First-principles data

HSE06 (partly with r2SCAN force constants) + T-matrix and Boltzmann transport gives Fe at an interstitial site in 4H-SiC (4H host, 1×10²⁰ defects per cm³ in charge state +2, scattering by free electrons and holes omitted) (remark: the same calculation in r2SCAN missed its lab check on dopants that give free carriers; the defect's scattering is probably a little low) a lattice thermal conductivity at 300 K (perpendicular to c) of 243 W/(m K) and a lattice thermal conductivity at 300 K (along c) of 212 W/(m K).